{"compound": "rutile GeO2", "system": "Co_Ge defect, charge 0, spin 1/2, about D2h symmetry, nucleus: Ge with 6 O at 1.87 to 1.92 Å, 3.42 Å from the atom with the most spin, mean of 4 alike", "method": "PBEsol on HSE06 geometries", "remark": "the isotropic part lacks core polarization", "isotropic hyperfine coupling A_iso of the ⁷³Ge nucleus [MHz]": 0.69, "anisotropic ⁷³Ge hyperfine coupling constant b (A∥ = a + 2b) [MHz]": -0.04}
{"compound": "diamond-cubic Ge", "space_group": "Fd-3m", "system": "C on Ge's site next to interstitial H, at the measured lattice, charge 0, spin 1/2, about C3v symmetry, nucleus: Ge with 1 H at 2.17 Å and 3 Ge at 2.41 to 2.42 Å, with the most spin", "method": "r²SCAN on HSE06 geometries", "remark": "the isotropic part lacks core polarization", "isotropic hyperfine coupling A_iso of the ⁷³Ge nucleus [MHz]": -64.4, "anisotropic ⁷³Ge hyperfine coupling constant b (A∥ = a + 2b) [MHz]": -27.2}